DFT results

## a shorted capacitor of wurtzite Al0.67Sc0.33N (0001) between Pt(111) electrodes, 8 cation planes thick, ordered alloy with zigzag chains of the rarer cation, fcc Pt strained to fit the film, abrupt single-domain model, with 1/3 N removed for each outermost cation at its top interface, polarized away from the top interface
r2SCAN+rVV10 results
remark: not checked against measurements
Δ(E$_{CBM}$ − E$_F$) at the top interface relative to the stoichiometric termination: -0.24 eV

## MFM capacitor at V = 0 (film: Pca21 Hf$_{0.5}$Zr$_{0.5}$O$_2$ (001), both electrodes: Mo (110)), 8 cation planes thick, ordered alloy, bcc Mo strained to fit the film, abrupt single-domain model, polarization counted from cubic fluorite, with 1/2 O removed and 1/2 N added for each outermost cation at its top interface, polarized toward the top interface
PBEsol on r2SCAN+rVV10 geometries results
remark: not checked against measurements
Δ(E$_{CBM}$ − E$_F$) at the top interface relative to the stoichiometric termination: -0.03 eV